Calculated properties

## SnS2, sheet, two layers, parallel, S over Sn
DFT (LDA) results
ionization energy: 6.85 eV

## molybdenum(IV) telluride, nanosheet, two layers, turned 180°, Te over Mo
DFT-PBE results
ionization energy: 4.77 eV

## WSeTe, sheet
vdW-DF-C09 results
remark: doubtful
ionization energy: 5.51 eV

## InSbSe2Te, nanosheet, two layers, parallel, Te over Se
PBE+D3(BJ) results
remark: doubtful
ionization energy: 5.62 eV

## indium(II) telluride, nanosheet, two layers, parallel, Te over Te
DFT (LDA) results
ionization energy: 5.25 eV

## moly disulfide, nanosheet, two layers, turned 180°, S over a hollow
HSE03 results
ionization energy: 5.74 eV

## ScBiSe2Te, nanosheet
PBE+D3(BJ) results
remark: doubtful
ionization energy: 4.76 eV

## GaSe, sheet, two layers, turned 180°, Se over Se
DFT (LDA) results
ionization energy: 5.57 eV

## ZrSSe, nanosheet, two layers, parallel, Se over Se
DFT-HSE06 results
remark: doubtful
ionization energy: 6.14 eV

## platinic oxide, nanosheet, two layers, turned 180°, O over a deeper O
DFT-PBE results
ionization energy: 6.95 eV

## MoSSe, nanosheet
DFT-HSE06 results
remark: doubtful
ionization energy: 5.70 eV

## Zn2PI, nanosheet, two layers, turned 180°, I over I
PBE+D3(BJ) results
remark: doubtful
ionization energy: 4.44 eV

## tungsten(IV) sulfide, nanosheet, two layers, turned 180°, S over W
PBE+D3(BJ) results
ionization energy: 5.25 eV

## Sb2Se2Te, nanosheet, two layers, parallel, Se over Te
HSE06@PBE results
remark: doubtful
ionization energy: 4.52 eV

## PbSe, sheet, two layers, turned 180°, Pb over a hollow
HSE06@PBE results
remark: doubtful
ionization energy: 6.35 eV

## WSSe, nanosheet, two layers, parallel, Se over a hollow
HSE06@PBE results
remark: doubtful
ionization energy: 5.81 eV

## SnZnTe2, nanosheet, two layers, parallel, Te over Zn
PBE+D3(BJ) results
remark: doubtful
ionization energy: 5.61 eV

## boron nitride, nanosheet, two layers, turned 180°, N over a hollow
rev-vdW-DF2 results
ionization energy: 6.02 eV

## BiSbSe2Te, nanosheet, two layers, parallel, Se over Te
r2SCAN+rVV10 results
ionization energy: 5.64 eV

## cobaltous bromide, nanosheet, two layers, parallel, Br over a deeper Br
vdW-DF2 results
ionization energy: 6.38 eV

## ScSbSe2Te, nanosheet, two layers, parallel, Te over Se
revTPSS results
remark: doubtful
ionization energy: 3.97 eV

## dibismuth tritelluride, nanosheet
RPBE+D3 results
ionization energy: 5.28 eV

## ScSbSeTe2, nanosheet
PBE+D3(BJ) results
remark: doubtful
ionization energy: 5.69 eV

## Hf2N2IBr, sheet, two layers, parallel, I over Br
r2SCAN+rVV10 results
remark: doubtful
ionization energy: 5.61 eV

## Bi2Se2Te, nanosheet
DFT (LDA) results
ionization energy: 6.12 eV

## BiSbSeTe2, nanosheet, two layers, turned 180°, Te over Se
PBEsol+D3 results
remark: doubtful
ionization energy: 4.71 eV

## SnSb2Te4, sheet, two layers, turned 180°, Te over Te
HSE06@PBE results
ionization energy: 4.87 eV

## ordered In0.5Ga0.5Te, nanosheet, two layers, turned 180°, Te over Te
r2SCAN+D4 results
remark: doubtful
ionization energy: 5.26 eV

## indium(II) sulfide, nanosheet, two layers, parallel, S over S
PBE+D3(BJ) results
ionization energy: 6.18 eV

## BiSbTe3, nanosheet, two layers, turned 180°, Te over a deeper Te
HSEsol results
remark: doubtful
ionization energy: 5.02 eV

## MoSTe, nanosheet
r2SCAN+D3(BJ) results
remark: doubtful
ionization energy: 6.04 eV

## WSe2, sheet, two layers, parallel, Se over W
HSE06@PBE results
remark: doubtful
ionization energy: 5.13 eV